DFT results

| Formula | Symmetry | Theory | Worst-axis ρ_0λ [×10⁻¹⁶ Ω m²] | Current spin polarization [%] |
|---|---|---|---|---|
| chromium iron cobalt germanide CrFe4Co10Ge5 | #166 | r2SCAN meta-GGA | 31.4 | 100 |